DFT results

Calculations on W2Mo5CrN8 (space group Pm) (-3% uniaxial strain along [010], other dimensions held) with DFT-PBEsol yield a density of states within about 0.4 eV of the Fermi level of 0.418 states/eV per atom, an energy relative to the unstrained cell of 19.55 meV/atom and a uniaxial stress, positive in tension of -22.27 GPa. Calculations on PdNi9Al2 (space group P4/mmm) (biaxially strained by -2% in the (001) plane) with DFT-PBE yield a density of states within about 0.4 eV of the Fermi level of 1.121 states/eV per atom, a spin polarisation near the Fermi level of -31.47 %, a largest spin moment on one atom of 0.431 μB, an energy relative to the unstrained cell of 6.672 meV/atom and a mean in-plane stress, positive in tension of -4.686 GPa. Calculations on Nb2Si4C3Ge3 (space group P3m1) with DFT-PBEsol yield a density of states within about 0.4 eV of the Fermi level of 0.310 states/eV per atom. Calculations on Au9InSn2 (space group P2) (biaxially strained by +3.6% in the (001) plane) with DFT (r2SCAN) yield a density of states within about 0.4 eV of the Fermi level of 0.322 states/eV per atom and a mean in-plane stress, positive in tension of 1.924 GPa. With DFT (r2SCAN), we obtain for Pt4GeSi3 (space group Cmc21) (biaxially strained by +1% in the (001) plane) a density of states within about 0.4 eV of the Fermi level of 0.253 states/eV per atom, an energy relative to the unstrained cell of 2.647 meV/atom and a mean in-plane stress, positive in tension of 2.775 GPa. With PBE+D3(BJ), we obtain for HfMo2ReS8 (space group P3m1) (-4.5% uniaxial strain along [0001], other dimensions held) a density of states within about 0.4 eV of the Fermi level of 0.275 states/eV per atom, a spin polarisation near the Fermi level of 13.48 %, a largest spin moment on one atom of 0.394 μB, an energy relative to the unstrained cell of 10.83 meV/atom and a uniaxial stress, positive in tension of -4.441 GPa. With DFT-PBEsol, we obtain for RuCoNiAl6 (space group P3m1) a density of states within about 0.4 eV of the Fermi level of 0.515 states/eV per atom. Calculations on Hf3NbO8 (space group P-4m2) with SCAN (remark: doubtful) yield a density of states within about 0.4 eV of the Fermi level of 0.257 states/eV per atom.